Calculated properties

Q: What does transition-state theory on r2SCAN+rVV10 give for the reaction O-[C4H12NSi]* + MoF6 → O-MoF5* + [C4H12NSi]F at a full inhibitor layer of bis(dimethylamino)dimethylsilane (bound by SiMe2(NMe2)2 + H* → SiC4H12N* + C2H7N; 2.1 per nm²) on amorphous SiO2 with 4.1×10¹⁴ OH/cm² (in-plane cell area 1.45 nm², pressure of the gas 10 Pa) (remark: not checked against measurements; its electronic state is in doubt; one patch of a glass that a learned potential made; the slab has a lower form; with estimated vibrations)?
A: The log10 of the site-normalized net reaction rate in s⁻¹ at 250 °C, with competing channels neglected is -12.7, the log10 of the site-normalized net reaction rate in s⁻¹ at 400 °C, with competing channels neglected is -10.0 and the log10 of the site-normalized net reaction rate in s⁻¹ at 550 °C, with competing channels neglected is -8.3.

Q: What does transition-state theory on optB88-vdW//r2SCAN+rVV10 give for the reaction triazole → C2H2N3* + H* (by N-H scission; triazole = 1,2,4-triazole) on clean W(110) (in-plane cell area 1.13 nm², pressure of the gas 10 Pa) (remark: r2SCAN+rVV10 missed its lab check on sticking probabilities; with estimated vibrations)?
A: The log10 of the site-normalized net reaction rate in s⁻¹ at 150 °C, with competing channels neglected is 0.8, the log10 of the site-normalized net reaction rate in s⁻¹ at 250 °C, with competing channels neglected is 3.3, the log10 of the site-normalized net reaction rate in s⁻¹ at 350 °C, with competing channels neglected is 4.3 and the log10 of the site-normalized net reaction rate in s⁻¹ at 450 °C, with competing channels neglected is 4.4.

Q: What does transition-state theory on r2SCAN+rVV10 give for the reaction C6H5S* + H* → PhSH at a full inhibitor layer of benzenethiol (bound by PhSH + NH2* → C6H5S* + NH3; 3.4 per nm²) on amorphous Si3N4 with 4.3 NH2 and 4.3 NH per nm² (1.16 nm² cell) (remark: this method missed its lab check on layers' densities and losses; from a constrained structure, not a true saddle; its edge-sharing tetrahedra may be unusually reactive; one patch of a glass that a learned potential made; the loss may only thin the layer; the slab has a lower form; with estimated vibrations)?
A: The log10 of the site-normalized net reaction rate in s⁻¹ at 150 °C, with competing channels neglected is -24.8, the log10 of the site-normalized net reaction rate in s⁻¹ at 250 °C, with competing channels neglected is -16.5, the log10 of the site-normalized net reaction rate in s⁻¹ at 350 °C, with competing channels neglected is -11.0 and the log10 of the site-normalized net reaction rate in s⁻¹ at 450 °C, with competing channels neglected is -7.2.

Q: What does transition-state theory on rev-vdW-DF2//r2SCAN+rVV10 give for the reaction Ru(tmm)(CO)3 → Ru(tmm)(CO)2* + CO (Ru(tmm)(CO)3 = tricarbonyl(trimethylenemethane)ruthenium) at a full inhibitor layer of (dimethylamino)trimethylsilane (bound by SiMe3(NMe2) + H* → SiC3H9* + C2H7N; 2.7 per nm²) on amorphous Al2O3 with 7.2×10¹⁴ OH/cm² (in-plane cell area 1.11 nm², pressure of the gas 10 Pa) (remark: not checked against measurements; a higher saddle may lie on the way; from a constrained structure, not a true saddle; one patch of a glass that a learned potential made; the slab has a lower form; with estimated vibrations)?
A: The log10 of the site-normalized net reaction rate in s⁻¹ at 150 °C, with competing channels neglected is -35.3, the log10 of the site-normalized net reaction rate in s⁻¹ at 250 °C, with competing channels neglected is -28.6 and the log10 of the site-normalized net reaction rate in s⁻¹ at 350 °C, with competing channels neglected is -24.0.

Task: estimate the transition-state theory on rev-vdW-DF2//r2SCAN+rVV10 result for the reaction MoO2Cl2 → MoO2Cl2* (between the inhibitors) at a full inhibitor layer of trimethoxy(propyl)silane (bound by Si(nPr)(OMe)3 → SiC6H15O3* + ½ H2; 1.9 per nm²) on clean Ru(0001) (in-plane cell area 1.57 nm², pressure of the gas 10 Pa) (remark: not checked against measurements; from a constrained structure, not a true saddle; the adsorbed precursor is ionized, so this holds only at about one per cell; the inhibitors move aside, over an unknown barrier; the product can fall back, so it assumes a further step that takes 1 s; the top may be a constrained point on the way into the layer; with estimated vibrations).
Answer: log10 of the site-normalized net reaction rate in s⁻¹ at 250 °C, with competing channels neglected -0.7, log10 of the site-normalized net reaction rate in s⁻¹ at 400 °C, with competing channels neglected -2.8 and log10 of the site-normalized net reaction rate in s⁻¹ at 550 °C, with competing channels neglected -4.7